DFT results

We ran ωB97X-D3(BJ) on the pre-reactive complex for the protonolysis reaction MoO(OH)2Cl2 + H2O → MoO(OH)3Cl + HCl in the gas phase (singlet) and found that its Mo-Cl bond length (bond that breaks during the reaction) is 2.33 Å, its Mayer bond order of the Mo–Cl bond broken in the reaction is 0.99, its H-O bond length (bond that breaks during the reaction) is 0.97 Å, its Mayer bond order of the H–O bond broken in the reaction is 0.96, its r_Mo–O (bond formed during the reaction) is 2.49 Å and its Mo-O MBO (bond formed on reaction) is 0.27.